DFT results

r2SCAN with spin-orbit coupling gives MgN$_3$NbTi (P6$_3$mc) a band gap by r2SCAN with spin-orbit coupling of 0.00 eV. r2SCAN with spin-orbit coupling predicts that SbTe$_2$Tl (R$\bar{3}$m) has a band gap by r2SCAN with spin-orbit coupling of 0.04 eV. r2SCAN with spin-orbit coupling gives PoO2 (P63/mmc) a band gap by r2SCAN with spin-orbit coupling of 0.04 eV.